Computed values

compound & space group & system & theory & remark & result \\
\hline
Zn$_{9}$S$_{8}$ & Imm2 & - & r2SCAN & - & magnetic moment 0.00 μB per atom \\
Ru5Os3PdPt & Pm & - & HSE06+D3 & - & density 17.17 g/cm³; energy above competing phases 24 meV/atom \\
BiIn$_{2}$O$_{3}$F$_{3}$ & P2$_{1}$/c & - & r2SCAN & - & bulk modulus 105 GPa \\
Ag$_{6}$Be$_{2}$GaSn$_{2}$MoTe$_{12}$ & Fmm2 & - & HSE06 & - & calculated band gap 0.00 eV \\
Mg$_{2}$CdF$_{6}$ & Pbcn & - & r²SCAN+rVV10 & - & volume 11.6 Å³ per atom \\
YNb$_{3}$O$_{6}$ & R$\bar{3}$ & - & HSE06 & - & calculated least direct gap 1.03 eV \\
Cu$_{3}$S$_{2}$ & R$\bar{3}$m & - & r2SCAN & - & shear modulus 23 GPa; Young's modulus 64 GPa \\
K$_{3}$NaZn$_{12}$O$_{14}$ & Pm & - & r²SCAN+rVV10 & - & volume 12.9 Å³ per atom \\
SrYGaGeO$_{6}$ & Pc & H interstitial (H$_{i}$) & the study of a defect in HSE06 (on r²SCAN+rVV10's structures) & - & interstitial hydrogen's donor level below the conduction-band bottom, by HSE06 0.17 eV; defect's acceptor level by HSE06, above the valence-band top 4.52 eV; defect's deepest level by HSE06, from the nearer band edge 0.17 eV \\
CoNi$_{2}$ & R$\bar{3}$m & - & r2SCAN & - & largest atomic moment 2.01 μB; magnetisation 1.22 T; size of the spin polarisation at Fermi level 71 %; lead of parallel spins over the best other order 31 meV per magnetic atom \\
KGdCuWO$_{6}$ & P1 & - & HSE06 & - & calculated band gap 3.66 eV \\
Ba$_{9}$Sc$_{2}$Hf$_{6}$O$_{23}$F$_{2}$ & I$\bar{4}$m2 & - & r2SCAN & - & elongation of the equilibrium shape 1; flatness of the equilibrium shape 2.03; share of the equilibrium shape on its main form of face 50 %; mean surface energy of the equilibrium shape 0.87 J/m²; formation energy of a 5 nm particle -3.507 eV per atom \\
Ti$_{5}$NiCd$_{2}$ & P4mm & - & r2SCAN & - & formation energy -0.13 eV per atom \\
Bi$_{2}$Sb$_{2}$SiO$_{8}$ (210) surface & Pcca & - & r2SCAN & - & surface energy 0.46 J/m² \\
LaBi$_{11}$AuTa$_{3}$O$_{28}$ & P1 & - & HSE06 & - & calculated band gap 1.80 eV \\
As2Se3 & C2/m & (401) surface & r²SCAN+rVV10 & - & surface energy 0.22 J/m² \\
Ni$_{9}$Cu$_{3}$Ge$_{4}$P$_{2}$ & P$\bar{6}$2m & H interstitial (H$_{i}$) & r2SCAN & - & binding energy of one added H atom -1.02 eV; volume that one added H atom takes up 4.1 Å³; change of the cell's net moment with one H atom added 0.00 μB \\
Ta$_{5}$Ge$_{3}$ (111) surface & I4/mcm & - & r2SCAN & - & work function 4.31 eV \\
CdNi$_{2}$O$_{4}$ (103) surface & I4$_{1}$/amd & - & r2SCAN & - & ionization energy 5.47 eV \\
Mg$_{5}$Cd$_{24}$SnSe$_{30}$ & C2 & gap: own, wavelength: 589, thickness: 500 & r²SCAN with independent particles and HSEsol's gap, where absorption reaches 1 per μm & by direct transitions alone, 0.29 eV above the indirect gap & photon energy at which absorption reaches 1 per μm 1.20 eV \\
Cs$_{2}$TeSe$_{3}$ & P$\bar{3}$ & - & r²SCAN+rVV10 & - & magnetic moment 0.00 μB per atom \\
HgC12F23 & P-1 & - & rev-vdW-DF2 & - & formation energy -1.12 eV per atom \\
La$_{15}$AuO$_{24}$ & I4/m & - & HSEsol & - & magnetic moment 0.00 μB per atom \\
Rb$_{2}$Cu$_{3}$O$_{4}$ & C2/m & - & r²SCAN+U+rVV10 & - & magnetic moment 0.00 μB per atom \\
Ta7WSi16 & I4/mmm & (102) surface & r2SCAN & - & surface energy 2.18 J/m² \\
CsLaPd4Si4 & P4/mmm & - & r2SCAN & - & magnetic moment 0.00 μB per atom \\
MgCdAs$_{4}$ (137) surface & F222 & - & r2SCAN & may be polar & surface energy 0.60 J/m² \\
AcSi$_{2}$ & P4$_{2}$/mmc & - & r²SCAN+rVV10 & - & bulk modulus 75 GPa \\
Ba$_{3}$Sr$_{4}$Ge$_{13}$ & P2$_{1}$/m & - & PBEsol & - & calculated band gap 0.00 eV \\
KAu$_{2}$Sn$_{2}$ & I4/mmm & - & r²SCAN+rVV10 & - & density 8.55 g/cm³; energy above competing phases 41 meV/atom; cohesive energy 3.36 eV/atom; states at Fermi level 0.44 per eV per atom \\
Cr$_{7}$Nb$_{5}$O$_{24}$ & Cmm2 & - & r2SCAN & - & volume 10.6 Å³ per atom \\
CsRhTe$_{2}$ & R$\bar{3}$m & - & r²SCAN+rVV10 & - & bulk modulus 48 GPa \\